1. CaPbTi2O6 in Imm2, #44: GGA-PBEsol calculated band gap 1.78 eV
2. Sb2TaNbTe8, freestanding sheet: HSE calculated band gap 0.00 eV
3. GeSnO3 in Pm-3m: GGA-PBEsol (remark: doubtful) calculated band gap 1.73 eV
4. CdZnGe2O6 in R3: r²SCAN calculated band gap 2.72 eV
5. Sr2SnZrO6 in P4/mmm, #123, at a pressure of 12 GPa: GGA-PBE calculated band gap 4.53 eV
6. In2PAs in P-4m2, -1.2% biaxial strain in the (001) plane: GW (G0W0 from PBE) calculated band gap 0.62 eV
7. Zn3S2Se in P3m1, at 6 GPa: GW (G0W0 from PBE) calculated band gap 2.73 eV
8. MgSnO2 in P4mm, #99: LDA calculated band gap 1.46 eV